Calculated properties

When orthorhombic LiMn₄O₈ (P2₁2₁2₁) (at a temperature of 300 K) is calculated with r²SCAN+U, the κ_L along a in a single 100 nm grain is 6.5 W/m·K, the lattice thermal conductivity along the b axis within a single 100 nm grain is 6.7 W/m·K and the κ_L ∥ c (within one 100 nm grain) is 6.5 W/m·K.

We ran r²SCAN+SOC on p-type carriers in monoclinic SrSnGeO₅ (C2/c) and found that its thermoelectric power (TEP) at 300 K with doping of 1e+18 per cubic centimetre is 727 uV/K, its thermoelectric power (TEP) at 300 K with doping of 1e+19 per cubic centimetre is 528 uV/K, its thermoelectric power (TEP) at 300 K with doping of 1e+20 per cubic centimetre is 330 uV/K and its thermoelectric power (TEP) at 300 K with doping of 1e+21 per cubic centimetre is 134 uV/K.

When orthorhombic MoF₅ (Pbcm) is calculated with r²SCAN+U+rVV10, the phonon free energy at 50 K is 56 meV/atom, the phonon free energy at 100 K is 53 meV/atom, the phonon free energy at 200 K is 37 meV/atom, the phonon free energy at 298 K is 12 meV/atom, the phonon free energy at 600 K is -99 meV/atom and the phonon free energy at 1000 K is -304 meV/atom.

When tetragonal ScSnMoO₆ (P4₂nm) is calculated with PBEsol+U, the largest ω_LO among the polar modes is 758 cm⁻¹.